DFT results

When a neutral P vacancy (site 3 of 6) in AlB7P6As2 in P3m1 (48-atom cell) is calculated with HSE06, the density of states within about 0.4 eV of the Fermi energy is 0.145 states/eV per atom.